Task: estimate the r²SCAN result for the nitrogen vacancy with added oxygen near the interface between Si₃N₄ and (001) silicon (2.1 Å into the a-Si₃N₄ from interface 1) (remark: one site in one model; includes a wider rearrangement of the stack; the defect moves or rebonds away from this site; not checked against measurements).
Answer: dissociation energy for release of a free O atom, defect charge q = -1 in both initial and final states 9.67 eV, E_bind (isolated O atom reference, E_F = E_V + E_g/2 of Si, > 0 if bound) 9.06 eV and E_bind (isolated O atom reference, E_F = E_CBM(Si), > 0 if bound) 9.44 eV

Q: What does HISS give for an N vacancy with added O near the interface of pseudomorphic Al0.25Ga0.75N on GaN(0001) (1.0 Å into the Al0.25Ga0.75N from interface 1, the Ga face, (0001), of GaN against Al0.25Ga0.75N) (remark: one site in one model; not checked against measurements)?
A: The dissociation energy for release of a free O atom, defect charge q = +1 in both initial and final states is 8.14 eV, the energy cost of removing the bound O as a free atom with the Fermi energy at the valence band edge E_v of GaN is 6.33 eV, the binding energy relative to an isolated O atom with the Fermi level at midgap of GaN (positive = bound) is 8.14 eV and the O binding energy relative to the gas-phase atom (positive when bound, electron chemical potential at the GaN CBM) is 7.39 eV.

Q: What does HISS give for a Si dangling bond (backed by two Si and one Ge, a centre of the Pb family) with added O near the interface of SiO₂ on strained Si₀.₇₅Ge₀.₂₅(001), lattice-matched in-plane to Si (distance from interface 1 into the Si₀.₇₅Ge₀.₂₅: 0.9 Å) (remark: one site in one model; the site was built around H, so may be tight; a lower structure may be missing; the passivant also bonds to other atoms; includes a wider rearrangement of the stack; not checked against measurements)?
A: The dissociation energy for release of a free O atom, defect charge q = +1 in both initial and final states is 7.86 eV and the energy cost of removing the bound O as a free atom with the Fermi energy at the valence band edge E_v of Si₀.₇₅Ge₀.₂₅ is 7.71 eV.

Task: estimate the r2SCAN+rVV10 result for the sulfur vacancy with an added oxygen atom near the interface of amorphous SiO₂ deposited on monolayer MoS₂ (1.5 Å inside the MoS₂ monolayer, measured from interface 1) (remark: one site in one model; not checked against measurements).
Answer: dissociation energy for release of a free O atom, defect charge q = 0 in both initial and final states 7.14 eV, energy released on binding a free O atom, Fermi level at the valence band maximum of monolayer MoS₂ 7.14 eV and energy released on binding a free O atom, Fermi level at the middle of the monolayer MoS₂ band gap 7.14 eV